First-principles data

When rock-salt lithium bromide is calculated with SCAN, the bulk modulus is 29 GPa. Experiment gives it a bulk modulus of 23.8 GPa.